Computed values

| Compound | Space group | System | Theory | Mean atomic volume [A^3/atom] |
|---|---|---|---|---|
| In2Ga3P3As2 | R3m | +1% biaxial strain in the (11-20) plane | DFT-r2SCAN | 23.8 |
| hexagonal molybdenum monoarsenide | P-6m2, #187 | - | SevenNet-0 (machine-learned potential) | 16.4 |
| cubic ordered Mg₀.₇₅Zn₀.₂₅O | P-43m, #215 | - | WC | 12.1 |
| orthorhombic AlIn₃As₂P₂ | Fmm2, #42 | - | DFT-PBEsol | 25.3 |
| tetragonal CdSiN₂ | I-42d, #122 | at 2 GPa | SCAN+rVV10 | 11.6 |
| orthorhombic Ga₂InP₂Sb | Imm2, #44 | -0.75% uniaxial strain along [010] | DFT-r2SCAN | 24.6 |
| Cd3ZnTe4 | Pm | - | DFT-PBEsol | 32.5 |
| orthorhombic MoZr₃CN₃ | Amm2, #38 | - | PET-MAD-S 1.6 (machine-learned potential) | 11.8 |